First-principles data

Calculations on Si substituting for Sn in ZrRu2Sn (Fm-3m) (1 in 8) with DFT (PBEsol) yield a substitution energy of -0.40 eV.
With DFT (PBEsol), we obtain for Sr$_{2}$YSbO$_{6}$ (R$\bar{3}$) an average volume per atom of 14.0 Å3/atom.
Calculations on Cl at the S position (site 3 of 4) in Pt$_{4}$S$_{4}$Se$_{3}$Te (Pm) (substituted fraction x = 1/8) with r2SCAN+D3(BJ)-ATM yield a density of states within about 0.4 eV of the Fermi energy of 0.230 states/eV per atom.
With DFT (r2SCAN), we obtain for the (1 1 0) face of Rh$_{4}$Al (I4/m) (12.6 Å thick) a surface energy of 2.64 J m⁻².
With DD-PBE0, we obtain for In substituting for Ga (site 4 of 4) in Ga4Al3N7 (Cm) (1 in 8) a calculated maximum gap around the Fermi energy of 3.958 eV and a calculated energy of the lowest unoccupied state relative to the highest occupied state of 3.958 eV.
Calculations on RuNi$_{2}$Cu$_{2}$Al$_{5}$ (Amm2) with DFT (r2SCAN) yield a formation energy per atom of -0.55 eV atom⁻¹.
With hybrid DFT (HSE06), we obtain for the (1 1 0) face of La$_{2}$O (P4/mmm) (5.1 Å thick) a calculated VBM–CBM gap of 0.00 eV.
With PET-OMat-S (machine-learned potential), we obtain for Ga$_{2}$Al$_{2}$P$_{3}$Sb (P3m1) a formation energy per atom of -0.38 eV atom⁻¹.
Calculations on Pb$_{3}$CdS$_{2}$Se$_{2}$ (R$\bar{3}$m) with DFT (r2SCAN) yield a CBM effective mass of 0.26 m0.
Calculations on Y substituting for Np in NpIn3 (Pm-3m) (1 in 8) with SevenNet-l3i5 (machine-learned potential) yield a substitution energy of -1.69 eV.
With hybrid DFT (HSE06), we obtain for the (10$\bar{1}$0) face of Nb$_{2}$Ni$_{3}$Si (P6$_{3}$/mmc) (4.2 Å thick) (remark: doubtful: it includes the strain energy of another functional's geometry) a surface energy of 2.41 J m⁻².
With HSE12, we obtain for the (0 0 1) face of Sc$_{2}$Ta$_{3}$C$_{4}$ (C2/m) (20.6 Å thick) (remark: doubtful: it includes the strain energy of another functional's geometry) a surface energy of 1.80 J m⁻².
Calculations on AlBSb2 (I-42d) with DFT (r2SCAN) yield a formation energy per atom of 0.32 eV atom⁻¹.
With PET-OMat-S (machine-learned potential), we obtain for Ti$_{2}$RuAu (P4/mmm) a lowest optical phonon frequency at Γ (imaginary shown as negative) of 80.82 1/cm.
Calculations on the (110) surface of IrRhNi2Al4 (P4/mmm) (4.1 Å film) with DFT (r2SCAN) yield a mean nearest-neighbor separation of 2.472 Å, a slab thickness between the outermost nuclei of 2.243 Å and a smallest interatomic separation of 2.437 Å.
With DFT (PBEsol), we obtain for a slab cut parallel to the (100) plane of ordered Cd$_{0.6}$Zn$_{0.4}$S (thickness ≈ 8 Å, indexed as {110} in the underlying cubic cell, O substituted for the outermost S) a mean nearest-neighbor separation of 2.106 Å, a z$_{max}$ − z$_{min}$ of the atomic positions of 5.064 Å and a nearest-neighbor distance between a substituted site and the rest of the film of 1.922 Å.
Calculations on ScPt$_{2}$Zn (P4/mmm) with DFT (PBEsol) yield an average volume per atom of 15.6 Å3/atom.
With PET-MAD-S 1.6 (machine-learned potential), we obtain for Ba$_{4}$Cu$_{4}$P$_{2}$SbAs (Imm2) a Voigt–Reuss–Hill shear modulus of 32.50 GPa, a modulus of elasticity (Hill average) of 81.40 GPa, a maximum zone-centre phonon frequency ω$_{max}$ of the modelled cell of 239.2 1/cm, a ΔE$_{mix}$ vs. P$\bar{6}$m2 Ba$_{2}$Cu$_{2}$PAs and P$\bar{6}$m2 Ba$_{2}$Cu$_{2}$PSb of 2.250 meV per atom, a Poisson's ratio ν$_{H}$ in the Hill approximation of 0.253 and a longitudinal wave speed c$_{L}$ in a polycrystal of 4.107 km s⁻¹.
Calculations on CaBiO$_{3}$ (C2/c) with DFT (r2SCAN) yield a lattice parameter along the a axis of 10.48 Å, a b-axis lattice constant of 5.914 Å and a c-axis length of 10.02 Å.
With DFT (r2SCAN), we obtain for the (0 1 0) face of LaMoO$_{4}$ (C2/c) (11.4 Å thick) an electron affinity of 3.30 eV.
Calculations on a neutral interstitial N atom in CaLa$_{2}$Zn (P4/mmm) (32-atom supercell) with DFT (r2SCAN) yield a max. displacement of host atoms of 0.430 Å.
With DFT (r2SCAN), we obtain for MgLa$_{2}$N$_{2}$ (I4/mmm) a lattice parameter along the a axis of 3.765 Å, a c-axis length of 13.77 Å, a density ρ of 5.621 g/cm³, a mean nearest-neighbor separation of 2.320 Å and a smallest interatomic separation of 2.223 Å.
Calculations on the (11-20) surface of PbMn2O6 (P-31m) (9.8 Å film) with HSE12s (remark: not the ground state) yield a calculated VBM–CBM gap of 0.00 eV.
Calculations on Pb at the Sn position in Mg$_{2}$Sn$_{2}$PAs$_{3}$ (C2) (substituted fraction x = 1/8) with DFT (r2SCAN) yield a lattice parameter along the a axis of 13.28 Å, a b-axis lattice constant of 6.074 Å, a c-axis length of 6.036 Å, a mean distance between the dopant and its 4 nearest neighbours of 2.682 Å and a lattice volume change on a per-atom basis of 0.687 %.
Calculations on the (0 0 1) face of In$_{2}$BiTe (Cmcm) (6.1 Å thick) with r2SCAN+D4 yield a calculated VBM–CBM gap of 0.00 eV.
Calculations on a neutral C vacancy (next to 3 Hf, 2 Nb and 1 Ta) in Hf$_{3}$Ta$_{2}$NbC$_{6}$ (P$\bar{1}$) (24-atom supercell) with OFR2 yield a density of states within about 0.4 eV of the Fermi energy of 0.301 states/eV per atom.
With DFT (PBEsol), we obtain for a neutral interstitial O atom in In$_{2}$NP (Cm) (36-atom supercell) a calculated energy of the lowest unoccupied state relative to the highest occupied state of 0.000 eV.
With DFT (r2SCAN), we obtain for the (10-10) surface of ScAuIn (P63/mmc) (16.5 Å film) a surface energy of 1.33 J m⁻².
With MEAM (force field), we obtain for FeCoNi$_{3}$ (I4mm) an elastic stiffness constant C$_{44}$ of 95.20 GPa, a Poisson's ratio ν$_{H}$ in the Hill approximation of 0.321, a longitudinal wave speed c$_{L}$ in a polycrystal of 5.837 km s⁻¹, a S-wave velocity of the polycrystalline material of 2.997 km s⁻¹ and a Debye temperature (elastic) of 447.1 K.
With DFT (PBEsol), we obtain for B11 TiAg a density of states within about 0.4 eV of the Fermi energy of 0.571 states/eV per atom.
Calculations on the (0 0 1) face of MgY$_{2}$ (Cmcm) (13.5 Å thick) with hybrid DFT (HSE06) yield a density of states within about 0.2 eV of the Fermi energy of 1.030 states/eV per atom.
Calculations on the (1 1 0) face of Co$_{2}$PtCu$_{2}$ (Immm) (4.2 Å thick) with EAM (force field) yield a surface energy of 2.08 J m⁻².